- amorphous Ga-Zn oxide (Ga:Zn = 2:1), Ga atom (bonded to 4 O; 3.49 Å from the defect) at interstitial H (charge -1; as a hydroxyl; nearest metals Ga at 2.4 Å, Ga at 2.6 Å, Ga at 2.9 Å, Zn at 3.0 Å and Ga at 3.1 Å): HSE06 on r²SCAN geometries (remark: such values missed their lab check; a learned potential made the glass; metals trap two of the electrons) quadrupole coupling C_Q of ⁷¹Ga -18.3 MHz